Calculated properties

lead diiodide (PbI₂) [P3m1] / r2SCAN+rVV10 / a 4.560 Å / c lattice constant 105.9 Å / crystal density 6.019 g/cm³ / mean nearest-neighbour distance 3.236 Å / average interlayer spacing 7.063 Å [lab value: PbI2 (2H, P-3m1): density = 6.16 g/cm³]
magnesium lanthanum tin germanide Mg₂LaSnGe [I4mm] / DFT-PBEsol / a 4.412 Å / c lattice constant 12.30 Å / crystal density 5.254 g/cm³ / mean nearest-neighbour distance 2.846 Å / shortest interatomic distance 2.686 Å